Computed values

According to LAK with a full core hole on r2SCAN geometries, an O atom (neighbours Ga at 1.91 Å (which has 4 O), Ga at 1.92 Å (4 O), Ga at 1.97 Å (5 O), Zn at 2.06 Å (6 O)) in InGaZnO4 (amorphous) (defect-free, melt-quenched sample 2, broadened by 1 eV, energy scale aligned to the experimental peak of ZnO) (remark: not checked against measurements; a learned potential made the glass) has an O K-edge absorption cross section at the 1st of 2 peaks of 1.08 Mb and an oxygen K-edge photoabsorption cross section at peak 2 of 2 of 0.83 Mb.